Simulation summary

With r2SCAN+rVV10, we obtain for the reaction O-VOCl2* + H2O → O-VOCl(OH)* + HCl (co-reactant's ligand exchange; following O-H* + VOCl3 → O-VOCl2* + HCl; the grafted V is bonded to one O of the surface) on α-cristobalite SiO2(101) with 4.9 single silanols per nm² (1.63 nm² cell) a lower bound on the transition state's imaginary frequency of 458 cm-1.